| compound | space group | case | method | remark | result |
|---|---|---|---|---|---|
| the aqueous cleavage of the W-O bond of WO2(OH)-OWO2OH (a cluster model of WO3) by water | - | 3 further explicit waters, in pure water, hydrolysis | PBE0-D3(BJ)/SMD//B3LYP-D4 | this method missed its lab check; includes the metal's uptake of water; the metal may hold too few waters; forms with a further bridge, which can be much lower, were left out | Gibbs free energy of the reactant complex relative to the separated reactants at 25 °C -29.0 kJ mol⁻¹; activation free energy ΔG‡ for breaking the W-O bond at 25 °C (referenced to infinitely separated reactants) -3.1 kJ mol⁻¹; Gibbs free energy of the product complex relative to the separated reactants at 25 °C -3.0 kJ mol⁻¹ |
| amorphous multicomponent oxide with In, Ga and Zn cations in a mole ratio of 2:3:1 | - | O atom (bonded to 2 In, 1 Ga and 1 Zn; to 2 In and 1 Ga without the defect; 3.72 Å from the defect) at interstitial H (charge +1; as a hydroxyl; nearest metals Ga at 2.4 Å, Ga at 2.5 Å, Ga at 2.6 Å, In at 2.8 Å and Zn at 2.8 Å) | r2SCAN | not checked against measurements; a learned potential made the glass; without the cell's charged background, about 0.2 eV higher per unit of positive charge; with the core hole its sign may differ | O 1s binding energy shift without final-state effects, relative to the O average in the defect-free film -0.35 eV; initial-state O 1s core-level binding energy shift relative to the same atom in the defect-free structure 0.34 eV |
| a free-standing (100) film of 3 cation layers cut from polar orthorhombic (Pca21) Hf0.5Zr0.5O2 | - | polar axis c, Hf and Zr in alternate planes, bare | r2SCAN+rVV10 | not checked against measurements; it may have no barrier to the lower form; only metastable | effective coordination number CN_eff for cation plane 1, starting from the surface with positive polarization charge 4.9; effective coordination number CN_eff for cation plane 2, starting from the surface with positive polarization charge 6.4; effective coordination number CN_eff for cation plane 3, starting from the surface with positive polarization charge 4.8 |
| hydrogen-terminated silicon (111) surface (one H per topmost atom) after uptake of 2.6 HF per square nanometer | - | recoil ejection of F from the surface, topmost F, bonded to 1 surface Si atom, initial velocity along the outward normal, 1.15 nm² supercell, T = 0 K | r2SCAN | on a coarse k-mesh that may miss the band edges | calculated slab band gap before the recoil 1.56 eV |
| (2×2)-O/Ru(0001) (0.25 ML, hcp hollow) | - | Cl atom (bonded to P; one of 3 alike) of intact adsorbed PCl3, adsorbed at a surface density of 0.99 × 10¹⁴ per cm² | RPBE ΔSCF on r2SCAN+rVV10 geometries | not checked against measurements; at best metastable, as a reacted form is lower | Cl 2p3/2 binding energy shift relative to Cl bonded to P in gas-phase PCl3 (work function of the adsorbate-free surface added) -2.25 eV |
| Ru(tmm)(CO)3 adsorbed on Al-terminated RuAl(100) precovered with 1.9 tmm per nm² | - | 1.61 nm² cell, tmm: trimethylenemethane | r2SCAN+rVV10//rev-vdW-DF2 | the same calculation in rev-vdW-DF2 missed its lab check on clean surfaces; it binds differently on the clean surface | coverage-induced change in adsorption energy from the clean surface (positive if weaker) -0.14 eV |
| Sr- and Ta-codoped o-ZrO2 (Pca2₁), Sr at 3.12% and Ta at 6.25% of the cation sublattice | - | σ = 0, Zr29Ta2SrO64 SQS (one configuration), homogeneous P reversal through Pbcm, O anions traversing the metal planes | r2SCAN | not checked against measurements | ferroelectric switching barrier 137.3 meV per formula unit; energy offset of the reversed-polarization state from the starting state, without dopant migration -0.1 meV per formula unit; Psp (half the switching charge along c) 67.9 μC/cm2 |
| the aqueous conversion of [ZnBr2(H2O)2] (tetrahedral, singlet) to [ZnBr2(H2O)3] (trigonal bipyramidal, singlet) | - | balanced by liquid water | ωB97M-V/SMD//B3LYP-D4 with 12 explicit outer waters and a learned potential's vibrations | not checked against measurements; unsure by about 10 kJ/mol; a structure keeps a stray imaginary mode | ΔG°(25 °C) 15.0 kJ mol⁻¹ |
| reaction of H3PO4 with SiF3–OSiH3 (model compound for SiO2) that cleaves the Si–O linkage in aqueous solution | - | 1 extra explicit H2O, 1 M etchant, associative mechanism | LC-ωPBE-D3(BJ)/SMD//B3LYP-D4 | this method missed its lab check | Gibbs free energy of the reactant complex relative to the separated reactants at 25 °C 26.5 kJ mol⁻¹; free energy of intermediate 1 (adduct) at 25 °C with respect to the separated reactants 15.4 kJ mol⁻¹; free energy of the second transition state (formation of the Si–O bond) relative to the isolated reactants at 25 °C 42.4 kJ mol⁻¹; G_rel of intermediate 2 (adduct, 25 °C, reference: reactants at infinite separation) 31.0 kJ mol⁻¹; Gibbs free energy of the third intermediate (adduct) relative to the separated reactants at 25 °C 33.7 kJ mol⁻¹; Gibbs free energy of the fourth transition state (H transfer) relative to the separated reactants at 25 °C 39.8 kJ mol⁻¹ |
| amorphous GaZnO_x (Ga/Zn = 1/5) | - | O atom (bonded to 4 Zn; 2.38 Å from the defect) at interstitial H (charge -1; as a hydroxyl; nearest metals Zn at 2.2 Å, Zn at 2.4 Å, Zn at 2.4 Å, Zn at 2.4 Å and Zn at 2.8 Å) | r2SCAN | such values missed their lab check; a learned potential made the glass; it may ionize in a larger cell; metals trap two of the electrons, and in HSE06 such forms are almost never as stable as charge +1; includes a lasting rearrangement of the glass; the sign means little, as η is near 1 | ¹⁷O quadrupole coupling constant (C_Q) -1.29 MHz; quadrupole asymmetry parameter η 0.91 |
| GaAl3P4 | P-43m | Zr on Al's site, an ordered alloy | HSE06 | a further charge may be stable; this method missed its lab check | maximum stable charge state, q_max 1 e; minimum stable charge state 0.00 e |
| alpha-gallium nitride | - | As substitutional on N complexed with a native N interstitial (As_N–N_i), N↑ − N↓ equivalent to 1 μB at q = 0 and 0 μB at q = -1 | r2SCAN + one-dimensional multiphonon theory with HSE06 coupling | the pair isn't bound at some charges; such values missed their lab check badly, and real capture can be far faster | σn(T = 300 K) for direct multiphonon capture of an electron at a defect of charge 0 4.1e-17 cm² |
| anatase (titanium dioxide) | - | Ni substitutional on Ti (NiTi), N↑ − N↓ equivalent to 1 μB at q = -1 and 2 μB at q = -2 | DD-r2SCAN | such barriers missed their lab check, and real ones can be far lower | classical electron capture barrier at charge -1 from the configuration coordinate diagram 0.33 eV |
| N on O's site with added H near the interface of amorphous HfO2 on amorphous In3GaZn2O8 | - | 2.6 Å into the amorphous In3GaZn2O8 from interface 1 | HISS | one site in one model; includes a wider rearrangement of the stack; the passivant doesn't stay bonded at the defect; not checked against measurements | hydrogen binding energy (positive when bound, relative to the free atom) for a charge-conserving reaction at q = +1 3.56 eV |
| Cu(CF3C(O)CC(CF3)O)(cod) adsorbed on Al/Cu-terminated θ-CuAl2(101) | - | cod: 1,5-cyclooctadiene | RPBE//rev-vdW-DF2 | the same calculation in rev-vdW-DF2 missed its lab check; some starts fell apart, so it may be short-lived | formation energy w.r.t. Cu(s) + CH4(g) + H2O(g) + HF(g) + H2(g) 21.57 eV |
| β-Si3N4(0001) functionalized with NH2 at 6.0/nm² and NH at 6.0/nm² | - | band of the Si-N stretch of NH2 bonded to Si (mixed with the motion of the slab's own bonds; rock of NH2 bonded to Si; 7 modes per cell) at the reacting site after the step N-MoF5* + N2H4 → N-MoF4(NHNH2)* + HF (earlier: MoF6 binds at N-H and loses F as HF; one surface proton had also moved), supercell cross-section 1.5 nm² | r2SCAN+rVV10 | the product may have lower forms | mean bond length ⟨r⟩ of the stretching bonds 1.712 Å; Cartesian spring constant between the bonded atoms along the internuclear axis 22.1 eV/Å²; fraction of the band's vibrational character from the assigned motion 66 % |
| porous low-k organosilicate glass (SiCOH) with two methyl groups per three Si atoms (simulated as Si27C18O45H54) | - | reaction Si-CH3 + HBr → Si-Br + CH4 of one molecule with one Si-CH3 bond, for one 1.84 Å Si–C bond selected for low transition-state energy, attacked Si coordinated by 3 O and 1 C, leaving C by 3 H and 1 Si, at 111°, 111° and 112° to the breaking bond | r2SCAN+rVV10 | the glass is a bond-switching model | ZPE correction to the energy of the reactant complex (relative to the isolated molecule and pristine glass) 0.04 eV; zero-point energy (ZPE) contribution to the transition state energy, referenced to the isolated molecule and the empty glass 0.08 eV; vibrational zero-point term in the reaction energy (starting from the free molecule and the gas-free glass, ending with the by-product as free gas) 0.08 eV |
| amorphous multicomponent oxide with In, Ga and Zn cations in a mole ratio of 3:1:1 | - | O atom (bonded to 2 In and 1 Zn; to 2 In and 2 Zn without the defect; 2.29 Å from the defect) at interstitial H (charge +1; as a hydroxyl; nearest metals Zn at 2.3 Å, Zn at 2.5 Å, In at 2.6 Å, In at 2.8 Å and In at 2.8 Å) | LAK on r2SCAN geometries | such values missed their lab check; a learned potential made the glass; includes a lasting rearrangement of the glass | ¹⁷O quadrupole coupling constant (C_Q) -4.56 MHz |
| amorphous In-Ga-Zn oxide (In:Ga:Zn = 3:2:1) | - | O atom (bonded to 2 In, 1 Ga and 1 Zn; 3.32 Å from the defect) at an O vacancy holding one H (charge -1; as H on metal; the missing O was bonded to 2 In and 2 Ga; nearest metals Ga at 1.6 Å, In at 2.1 Å, Ga at 2.2 Å, In at 2.8 Å and Zn at 3.4 Å) | LAK on r2SCAN geometries | such values missed their lab check; a learned potential made the glass; it may ionize in a larger cell; metals trap two of the electrons, and in HSE06 such forms are almost never as stable as charge +1 | ¹⁷O quadrupole coupling constant (C_Q) -2.55 MHz |
| wurtzite ZnO with Sc on 8.33% of the cation sites and compensating vacancies on 4.17% of the cation sites | - | stress-free, one quasi-random Zn42Sc4O48 cell, single domain | r2SCAN | the same calculation in r2SCAN+rVV10 missed its lab check; functionals disagree widely | 33 component of the piezoelectric strain tensor d 25.8 pm/V; d33,f with in-plane substrate clamping, along c 13.43 pm/V |
| gaseous AlBr | - | name: aluminium monobromide | G0W0@ωB97X-D3(BJ)//ωB97X-D3(BJ) | not checked against measurements | ionisation energy of occupied level 2, counted from the highest, degenerate levels grouped 10.9 eV; ionisation energy of occupied level 3, counted from the highest, degenerate levels grouped 13.4 eV; ionisation energy of occupied level 4, counted from the highest, degenerate levels grouped 23.6 eV |
| zinc-blende gallium arsenide | - | S substitutional on As complexed with the As vacancy (SAs–VAs), N↑ − N↓ equivalent to 1 μB at q = +1 and 0 μB at q = 0 | DD-r2SCAN | one charge is never the lowest (negative U); other motions may carry the capture; one vibration describes it poorly; from an extrapolated curve; such barriers missed their lab check, and real ones can be far lower | ΔEb for e⁻ capture (Marcus), initial charge state +1 0.20 eV |
| TaCl5 on hydroxylated monoclinic HfO2(001) with 7.6 bridging OH per nm² | - | molecularly adsorbed at 0.95 per nm² | HSE06-D3//r2SCAN+rVV10 | not checked against measurements | ΔE_ads (negative means binding) -2.58 eV |
| monoclinic ZrO2 | P21/c | Sc on Zr's site next to Sc on Zr's site, in its lowest form at each charge | r2SCAN | the pair may not be bound; its two charges lie on unlike sites or axes; not checked against measurements | trap level Et − Ev (0/-2) 0.49 eV; linear pressure coefficient of ε(0/-2) − E_VBM 8 meV/GPa; pressure coefficient of EC − ε(0/-2) -8 meV/GPa |
| Nb at the Σ11 (113)[1-10] symmetric tilt grain boundary of fcc Cu | - | areal solute density 1/0.85 nm⁻² | RPBE | only its sign in r2SCAN was checked against measurements | Rice-Wang change in cleavage work per impurity atom (negative when embrittling), impurity left in place on cleavage 1.08 eV |
| 2H-WSe2 (space group P63/mmc) with Re replacing 3.12% of the W atoms (5.0×10²⁰ cm⁻³) | - | no SOC, bulk layered, periodic neutral dopants at the undoped r2SCAN+rVV10 lattice constants, mm2 site | LAK on r2SCAN+rVV10 geometries | not checked against measurements; another form is close in energy, and other methods may prefer it | CB group velocity divided by that of the pristine host, corrected for supercell folding and taken at the level one electron per impurity atom would reach 0.94; retained spectral weight (unfolded conduction band, at the level for 1 electron/dopant) 84 %; Re character of the conduction band at the Fermi level corresponding to one electron per dopant 7.6 %; fraction of the conduction band on the replaced host atom prior to doping, at the filling level for one electron per dopant 2.4 % |
| gas-phase protonolysis of the hfac ligand of Rh(hfac)(CO)2 by HCOOH, forming Rh(HCOO)(CO)2 and Hhfac | - | Hhfac: hexafluoroacetylacetone (enol), hfac: hexafluoroacetylacetonate | ωB97X-D3(BJ) | - | Rh–O interatomic distance for the bond that reacts in the first reactant 2.05 Å; first-reactant Mayer bond order for the Rh–O bond that undergoes reaction 0.74; q(Rh) (Hirshfeld, reactant 1) 0.25 e; length of the reacting H–O bond in the second reactant 0.97 Å; BO_Mayer(H–O) of the reacting bond in reactant 2 0.95 |
| an α-In2Se3-type monolayer of AlGaSeTe2 (Te-Al-Se-Ga-Te from the bottom) | - | the polar form is the one with its fourfold metal below, in the reversed form with its fourfold metal above, on the polar form's lattice | LDA | not checked against measurements; the polar form is unstable | valence band maximum with respect to the top-surface vacuum level -4.392 eV; conduction band minimum relative to the top vacuum level -3.748 eV |
| (2×2) reconstruction of clean GaAs(111)B | - | neutral Se atom on As's site, periodic surface cell, 1.66 nm² | rev-vdW-DF2//r2SCAN+rVV10 | r2SCAN+rVV10 missed its lab check | segregation energy from the fifth atomic plane to a 3-fold site in the topmost plane (negative means favourable) -0.41 eV |
| Al1 Os1 | Pm-3m | unsupported (110) film with a thickness of 1.48 nm, made, number of atomic layers N = 7 | RPBE on rescaled r2SCAN geometries | not checked against measurements | excess energy with respect to bulk at 0 K 0.261 eV/atom; (E − E_bulk)/A at 0 K (A the nominal surface area) 2.25 J/m² |
| alpha-alumina | - | Cl substitutional on O complexed with a Hf substitutional on Al (ClO–HfAl), global-minimum configuration found for each charge state | DD-r2SCAN | not checked against measurements | charge-state +1 relaxation volume, Fermi level pinned to the valence band edge 21.9 Å³; relaxation volume for q = +1, EF at the CBM 29.9 Å³ |
| GaN, layered hexagonal, buckling suppressed by constraint, cation-site dopants Be (25%) and Zr (25%) | - | stress-free, Ga24Be12Zr12N48 SQS supercell, one configuration | PBEsol | not checked against measurements | E − Ewz 204.0 meV per formula unit |